The etch step (*O)3Si(CH3) + HF(g) + H2O(g) → (*O)3SiF + CH4(g) + H2O(g) (HF replacing CH3, with H2O as the proton's relay) on amorphous SiO2 with 4.1 Si-CH3 per nm² (at the Si that starts bonded to O at 1.61, O at 1.64, O at 1.66 and C at 1.84 Å, whose 1.84 Å bond breaks, 1.45 nm² cell) was studied in r2SCAN+rVV10 (remark: may include the release of crowding strain; one patch of a glass that a learned potential made; one site of one small amorphous model), where its Si–F distance of the newly created bond at the product geometry equals 1.58 angstrom. The etch step (*Si)2(*SiH)SiF + HF(g) + H2O(g) → (*Si)2SiF2 + *SiH2 + H2O(g) (HF breaking the Si-Si dimer bond, with H2O as the proton's relay; biaxially strained by -2%) on H-terminated Si(100)-(2×1) (one H per dimer atom) (1.14 nm² surface cell) was studied in r2SCAN+rVV10, where its Si–F distance of the newly created bond at the product geometry equals 1.60 angstrom and its Si–H distance of the newly created bond at the product geometry equals 1.48 angstrom. Within r2SCAN+rVV10, the etch step (*N)3SiF + HF(g) + H2O(g) → (*N)2SiF2 + *NH + H2O(g) (HF breaking the Si-N back bond, with H2O as the proton's relay) on amorphous Si₃N₄ surface terminated with 4.3 NH₂ and 4.3 NH per nm² (Si center, neighbors before reaction F (1.61 Å), N (1.74 Å), N (1.74 Å) and N (1.75 Å), scission of the 1.74 Å bond, 1.16 nm² cell) (remark: its edge-sharing tetrahedra may be unusually reactive; one patch of a glass that a learned potential made; one site of one small amorphous model; the surface is metastable, as it has a lower form) is found to have a Si–F distance of the newly created bond at the product geometry of 1.59 angstrom and a N–H distance of the newly created bond at the product geometry of 1.02 angstrom.